First-principles data

We ran HSE06 on the P21/c monoclinic phase of ZrO2 with Ba dopants on 3.12% of cation sites and Mo co-dopants on 3.12% (zero stress, one Zr30BaMoO64 special quasirandom structure (SQS)) and found that its mean static dielectric constant at fixed strain is 22.3, its lowest principal clamped static permittivity ε^S is 17.7, its intermediate principal low-frequency dielectric constant at constant strain, ionic plus electronic is 22.2 and its maximum principal value of the clamped static dielectric tensor (constant strain) is 26.9.
We ran r²SCAN+rVV10 on Bi on Sb's site in Al2SbAs (P-4m2) (an ordered alloy) and found that its Bader charge on Bi for defect charge state q = 0 is -1.76 e.
We ran optB86b-vdW on an AbC AbC-stacked parallel bilayer of CdI2-structured ZnCl2 on PtS2 (stacking written from the bottom layer up, anion sites capitalized, lattice mismatch fully accommodated by strain) (remark: not checked against measurements) and found that its interlayer separation measured between the facing planes of atoms is 3.014 Å, its out-of-plane potential difference (top minus bottom, in vacuum) is 205.7 mV, its wavenumber of the rigid-layer shear mode is 18.2 1/cm and its layer-breathing mode (LBM) frequency for rigid layers is 31.9 1/cm.
When an O atom (bonded to 1 Ga and 2 Zn; 2.75 Å from the defect) at an O vacancy holding one H (charge -1; as H on metal; the missing O was bonded to 4 Zn; nearest metals Zn at 1.6 Å, Zn at 1.7 Å, Zn at 1.7 Å, Zn at 2.2 Å and Zn at 3.5 Å) in non-crystalline Ga-Zn oxide of metal composition Ga:Zn = 1:5 is calculated with r2SCAN (remark: such values missed their lab check; a learned potential made the glass; metals trap two of the electrons, and in HSE06 such forms are almost never as stable as charge +1; the sign means little, as η is near 1), the ¹⁷O QCC (C_Q) is -4.88 MHz and the asymmetry parameter of the nuclear quadrupole interaction is 0.96.
We ran r²SCAN+rVV10 on r²SCAN geometries on an extra Mo atom in amorphous GeS2 (charge 0, mean over cells' lowest sites) (remark: not checked against measurements; a learned potential made the glass; the guest binds to a flaw of the glass in some cells) and found that its formation energy in the Mo-rich limit (bulk Mo reference) is -0.42 eV and its formation energy with μ_Mo set to the energy of an isolated Mo atom is -6.41 eV.
When Au on Si's site next to Bi on Si's site in diamond cubic Si (Fd-3m) (charge -1, spin 1/2, about C1 symmetry, nucleus: Si with 4 Si at 2.36 to 2.37 Å, 3.81 Å from the atom with the most spin, mean of 2 alike) is calculated with DD-PBE0 on HSE06 geometries, the atomic spin population (Voronoi partitioning) is 0.031 electrons.
When the S_O–Zr_Hf center in m-HfO2 (charge -1, spin 1/2, on the O site with 3 Hf at a mean 2.08 Å, about C1 symmetry, nucleus: Hf with 7 O at 2.05 to 2.25 Å, 3.3 Å from the atom with the most spin) is calculated with r²SCAN on HSE06 geometries (remark: hardly checked against measurements for such a metal; the isotropic part lacks core polarization), the isotropic component of the ¹⁷⁷Hf hyperfine tensor is 2.18 MHz and the axial part (A∥ − A_iso)/2 of the ¹⁷⁷Hf hyperfine tensor is -0.34 MHz.
We ran DD-PBE0 on an O vacancy capturing one H in amorphous In-La-O (In:La = 5:1) (Fermi level at the conduction-band minimum, relative to ½O2 and ½H2) (remark: a learned potential made the glass; not checked against measurements) and found that its site-to-site standard deviation of the formation energy in charge state +1 is 0.28 eV.
We ran r²SCAN+rVV10 on the reaction Ti(NMe2)4 → Ti(NMe2)3* + NMe2* (dissociative adsorption) on bare GaAs(110) surface (surface supercell of 1.35 nm²) and found that its zero-point energy correction to the adsorption energy before reaction is 0.05 eV and its zero-point energy correction to the reaction energy from the separated reactants to the product is -0.01 eV.
We ran r²SCAN+rVV10//rev-vdW-DF2 on the elementary step AlH(CH3)2* → Al(CH3)2* + H* on the Al-terminated (001) surface of θ-phase CuAl2 at a preadsorbed Cl coverage of 9.6 nm⁻² (A = 1.46 nm²) (remark: the same calculation in rev-vdW-DF2 missed its lab check on clean surfaces' barriers; the layer has a lower arrangement that the search missed; the surface itself rearranges; the layer rearranges into a higher form than its reference, and a lower one may exist; may include a further rebuilding of the surface; it binds differently on the clean surface) and found that its transition-state destabilisation relative to the clean surface, both energies referenced to the gas (positive = less stable) is -0.01 eV.
When the F_O–V_Sc center in cubic Sc2O3 (Ia-3) (net charge -2, on the scandium lattice site with 6 Sc–O bonds of 2.12 Å) is calculated with r2SCAN, the average Bader charge of 2 O atoms 2.4 Å from the defect center is -1.31 e, the average Bader charge of 2 Sc atoms 2.5 Å from the defect center is 2.07 e, the average Bader charge of 2 O atoms 2.8 Å from the defect center is -1.31 e, the atoms-in-molecules (AIM) charge of one scandium atom 2.9 Å from the defect's center is 2.07 e, the average Bader charge of 2 O atoms 3.2 Å from the defect center is -1.39 e and the atoms-in-molecules (AIM) charge of one scandium atom 3.2 Å from the defect's center is 2.06 e.
When the gas-phase dissociation SiH3(NsBu2) → SiH3 + NsBu2 is calculated with CCSD(T)//ωB97X-D3(BJ) (remark: not checked against measurements), the BDE at 0 K is 3.71 eV.
We ran one-shot HSE06 on r²SCAN+rVV10 orbitals and geometries on a free-standing (0001) film of 6 cation layers cut from hexagonal (P-3m1) La2O3 (indexed on a 3.9 × 3.9 × 6.1 Å cell, 2×2 cell, bare, doped with 1 Si for La and 1 N for O per 53 Å² cell, dopants in the second cation layer) (remark: not checked against measurements) and found that its solution energy (taking up α-cristobalite and NH3 and giving off hexagonal La2O3 and H2O) is 3.112 eV per Si.
We ran r²SCAN+rVV10 on a short-circuited Ru(0001)/ZrO2(111)/Ru(0001) capacitor with a polar Pca2_1 film (6 cation planes thick, hcp Ru strained to fit the film, abrupt single-domain model, polarization counted from cubic fluorite, with 1/2 O removed for each outermost cation at its top interface, polarized away from the top interface) (remark: not checked against measurements) and found that its change in conduction band offset at the top electrode relative to the stoichiometric interface is -0.20 eV.
When an In atom (with a share of the trapped electrons; neighbours O at 2.12, 2.13, 2.23 and 2.34 Å; nearest metal In at 2.90 Å; 1.53 Å from the defect) at an O vacancy (charge 0; the missing O was bonded to 3 In; nearest metals In at 1.5 Å, In at 1.9 Å, In at 2.7 Å, In at 2.8 Å and Zn at 2.9 Å) in non-crystalline In-Zn oxide of metal composition In:Zn = 5:1 is calculated with LAK ΔSCF on r²SCAN geometries (remark: not checked against measurements; a learned potential made the glass), the XPS chemical shift ΔE_b of the In 3d level relative to its mean in the defect-free film is 0.16 eV.
We ran PBEsol on r²SCAN geometries on vacancy-mediated migration of rhodium in WC (P-6m2) (substitutional on the W site, paired with V_W) (remark: not checked against measurements; activation energies built on it missed their lab check) and found that its migration barrier within the (001) plane is 4.06 eV, its upper limit on the migration energy for diffusion in all three dimensions is 4.36 eV and its E_saddle,max (solute hops) − E_min (solute–vacancy pair) is 3.83 eV.
When the aqueous cleavage of the Si-N bond of Si(NHSiH3)F2-NHSiH3 (a cluster model of silicon nitride) by water (helped by H3PO4) (3 further explicit waters, etchant at 1 mol/L, associative path) is calculated with ωB97M-V/SMD//B3LYP-D4 (remark: this method missed its lab check), the ΔG(INT1, adduct) at 25 °C relative to separated reactants is 23.7 kJ mol⁻¹.
When an O atom (bonded to 3 In and 1 Zn; 3.80 Å from the defect) at an O vacancy with one H 3.7 Å away (charge +1; as H on metal; the missing O was bonded to 3 In and 1 Zn; the metals nearest to the vacant site are Zn at 1.6 Å, In at 2.1 Å, In at 2.6 Å, Zn at 3.0 Å and In at 3.0 Å) in a-In–Ga–Zn–O with cation ratio In:Ga:Zn = 5:1:3 is calculated with LAK on r²SCAN geometries (remark: such values missed their lab check; a learned potential made the glass), the ¹⁷O QCC (C_Q) is 2.41 MHz.
When the reaction NiCp2* → Ni(Cp)* + (Cp)* on Ni(111) is calculated with harmonic transition-state theory on RPBE//rev-vdW-DF2 (remark: the path may rise further; only an estimate, as no saddle converged), the log10(k_1/s⁻¹), forward step, T = 200 °C is 5.3, the log10(k_1/s⁻¹), forward step, T = 300 °C is 6.4, the log10(k_1/s⁻¹), forward step, T = 400 °C is 7.2, the log10 of the reverse rate constant in s⁻¹ at 300 °C, per site at unit coverages is -6.3 and the log10 of the reaction probability per gas-surface collision at 300 °C is -11.4.
We ran transition-state theory with Eckart tunneling on PW6B95-D3(BJ)//ωB97X-D3(BJ) on the protolytic cleavage of a ligand from MoI4 by (CH3)2NNH2 yielding Mo(CH3N(CH3)NH)I3 and HI in the gas phase (remark: the same calculation in ωB97M-V missed its lab check on rates; overstated, as the saddle lies below the reactants) and found that its log10 of the high-pressure-limit rate constant (cm³ molecule⁻¹ s⁻¹) at 100 °C is -17.0, its log10 of the high-pressure-limit rate constant (cm³ molecule⁻¹ s⁻¹) at 200 °C is -16.7, its log10 of the high-pressure-limit rate constant (cm³ molecule⁻¹ s⁻¹) at 300 °C is -16.4 and its log10 of the high-pressure-limit rate constant (cm³ molecule⁻¹ s⁻¹) at 400 °C is -16.2.
We ran r2SCAN on Ir at the coincidence interface of Cu(111) with bcc Ta(110) (substitutional solute on the most compressed Cu site, one solute atom per 0.78 nm² of interface, 14:10 surface-cell coincidence, in-plane rotation of 10.2°, in-plane strains of 3.1% and -2.7% in Ta) (remark: not checked against measurements; an idealized interface, with no sites tried inside the Ta) and found that its segregation energy relative to a substitutional site in bulk Cu (negative = favorable segregation) is 0.11 eV.
When a gain peak (mostly the umbrella of CH3 bonded to Si) in the infrared difference spectrum (after less before, reacting groups only, field normal to the surface, 20 cm-1 line width) of the step O-H* + SiMe3(NMe2) → O-SiMe3* + HNMe2 on trimethylsilylated α-cristobalite SiO2(101) (2.4 OSiMe3/nm², 2.4 OH/nm²) (simulation cell of 1.6 nm²) is calculated with r²SCAN+rVV10 (remark: not checked against measurements; one of several forms of this termination; the product may have lower forms), the infrared intensity per cell of a single line as high as the gain peak is 17 km/mol.
When grain boundary diffusion of C along the Σ5 (310)[001] symmetric tilt grain boundary in fcc Ir is calculated with r2SCAN (remark: this method missed its lab check), the energy barrier for interstitial carbon migration parallel to [001] is 0.75 eV and the energy barrier for interstitial carbon migration parallel to [1-30] is 1.03 eV.
When F trapped at a vacancy of V in VSi2 (P6222) (F next to 3 Si, including the vacancy's formation, F taken from HF with release of H2, removed V referred to the pure element) is calculated with PBEsol on rescaled r²SCAN geometries (remark: not checked against measurements), the solution energy without ZPE correction is 4.76 eV and the E_sol incl. r2SCAN ZPE is 4.70 eV.
When polar orthorhombic (Pca21) ZrO2 with Mg on 6.25% of the cation sites and W on 6.25% of the cation sites (stress-free, one quasi-random Zr28Mg2W2O64 cell, single domain, axis 1 the long one and 3 along the polarization as counted from fluorite) is calculated with PBEsol (remark: not checked against measurements), the C11 is 322 GPa, the C22 is 354 GPa, the C33 is 349 GPa, the C23 is 117 GPa, the C13 is 95 GPa and the C12 is 126 GPa.
When Pb_Al in yttrium aluminum garnet (Y3Al5O12) (lattice site of multiplicity 16 and Wyckoff letter a, bonded to 6 O, bond lengths averaging 1.92 Å) is calculated with DD-RSH-CAM (remark: this method missed its lab check), the most positive stable charge state is 1 e and the lower limit of the stable charge states is -1 e.
When the reaction 3 MoO2Br2(g) + 7 SiCl4(g) + 11 H2(g) → Mo3Si(s) + 6 SiBrCl3(g) + 10 HCl(g) + 6 H2O(g) is calculated with ωB97M-V with measured sublimation enthalpies and rev-vdW-DF2's formation energy of the solid (remark: this method missed its lab check), the 298 K reaction enthalpy is -1.17 eV.
When an O atom (bonded to 2 Si at 1.64 to 1.68 Å with an angle of 135°; 3.0 Å from the defect's centre; 0.4 Å into the Si from the interface) at a Si vacancy (charge -1; spin moment 1 μB; 2.1 Å into the Si from the interface) in a stack of SiO2 on Si(001) under 1.5% biaxial compression is calculated with r²SCAN ΔSCF on HSE06 geometries (remark: atoms' shifts narrowly missed their lab check; one small model of the interface; the mean of any spin-split line), the O 1s core-level shift relative to the same atom in the defect-free structure is -0.74 eV.
When Rh_Mg in B1 MgO (charge 0, spin 1/2, about D4h symmetry) is calculated with HSE06, the net spin magnetization summed over all Mg sites is 0.01 electrons, the net spin magnetization summed over all O sites is 0.21 electrons and the net spin magnetization summed over all Rh sites is 0.78 electrons.
We ran r²SCAN+rVV10 on one N2 molecule in amorphous-phase TiO2 (at one cell's bottleneck, in a ring of 6 Ti and 6 O atoms, centred 1.52 Å from the nearest atom of the undisturbed glass, closest contact N to Ti 2.09 Å) (remark: a learned potential made the glass; bonds of the glass change; one of the path's saddles is unconfirmed, so the barrier may be too low; a lower path may be missing) and found that its length of the activated jump is 2.2 Å, its maximum host-atom displacement between the endpoints of the migration step is 1.6 Å, its barrier height of that single hop above the higher of its two minima, at coarser numerical settings is 0.36 eV and its activation energy for that single hop out of the deeper well (coarser computational settings) is 0.58 eV.
When a Ga atom (bonded to 5 O; 3.72 Å from the defect) at an O vacancy holding two H (charge 0; as two H on metals; the missing O was bonded to 3 Ga; nearest metals Ga at 1.9 Å, Ga at 1.9 Å, Ga at 2.1 Å, Ga at 3.1 Å and Ga at 3.6 Å) in non-crystalline In-Ga oxide of metal composition In:Ga = 1:5 is calculated with HSE06 on r²SCAN geometries (remark: such values missed their lab check; a learned potential made the glass; the sign means little, as η is near 1), the ⁷¹Ga quadrupolar coupling constant C_Q is 9.8 MHz.
We ran HISS + one-dimensional multiphonon theory with HSE06 coupling on the Be_C–H_i center in C (Fd-3m) (total magnetic moment 1 μB for q = 0 and 0 μB for q = -1) (remark: from an extrapolated curve; other routes probably dominate; near or past the s-wave limit, so it only shows fast capture; such values missed their lab check badly, and real capture can be far faster) and found that its σ_p (direct multiphonon, 300 K, q = -1) is 2.8e-14 cm².